Simulation summary

Formula & Space group & System & Method & Remark & Result \\
\hline
scandium gold silicide ScAu2Si2 & I4/mmm & - & DFT-LDA & - & near-Fermi-level density of states (DOS, window half-width ≈ 0.2 eV) 0.279 states/eV per atom \\
cesium zinc lead chloride Cs2ZnPbCl6 & Fm-3m & - & DFT (PBEsol) & - & harmonic mean of the directional hole effective masses 0.615 m_e; G_H 12.94 GPa; polycrystalline Young's modulus (Hill) 34.32 GPa; elastic modulus C11 56.92 GPa; elastic modulus C12 20.83 GPa \\
intermetallic WIr2Cu & I4/mmm & - & HISS & without LO-TO splitting & highest phonon wavenumber at q = 0 (without LO–TO splitting) 234 cm^-1 \\
intermetallic SrSn2 & P-3m1 & - & vdW-DF2 & without LO-TO splitting & highest phonon wavenumber at q = 0 (without LO–TO splitting) 135 cm^-1 \\
intermetallic VNb & Cmmm & on the lattice of TaNb & DFT (PBEsol) & - & average nearest-neighbor distance 2.835 Å; ⟨d_NN⟩ (V site, 8-fold coordination) 2.839 Å \\
lithium copper gallium oxide LiCuGa2O4 & P-6m2 & - & DFT (PBEsol) & - & theoretical direct gap E_g,dir 1.402 eV \\
Ca2SF2 & P-3m1 & +4.5% shear strain between [0001] and [1-100] & hybrid DFT (HSE06) & - & lowest zone-center optical phonon frequency (negative if imaginary) 145.2 cm^-1 \\
InAl3Ga3P4Sb3 & Cm & - & DSH & - & theoretical bandgap 1.0 eV \\
TeSe2 & R-3m & +2% biaxial strain in the (0001) plane & revM06 & doubtful & theoretical bandgap 1.2 eV \\
intermetallic Ti3Cu2 & I4/mmm & at 2 GPa & DFT (r2SCAN) & - & near-Fermi-level density of states (DOS, window half-width ≈ 0.2 eV) 1.018 states/eV per atom \\
BaGeN2 & P4/nmm & - & DFT (r2SCAN) & without LO-TO splitting & highest phonon wavenumber at q = 0 (without LO–TO splitting) 710 cm^-1 \\
intermetallic ReRh3 & P6_3/mmc & - & DFT (r2SCAN) & - & mean atomic volume 14 A^3/atom \\
MgSc2HfO6 & R-3 & - & DFT (PBEsol) & - & mean atomic volume 12 A^3/atom \\
HgAsAlSeTe3 & P1 & - & PBEsol+D3(BJ) & doubtful & harmonic mean of the directional hole effective masses 0.859 m_e \\
Ga4AsBi3 & I-42m & - & DFT (r2SCAN) & - & lattice parameter a 6.180 Å; c 12.33 Å; density 6.915 g/cm³; average nearest-neighbor distance 2.587 Å; average bond length from Ga to its 4 closest atoms 2.678 Å \\
CaTi2Ga4 & I4/mmm & - & PET-OMAD-S (machine-learned potential) & - & ΔH_f -0.5 eV per atom \\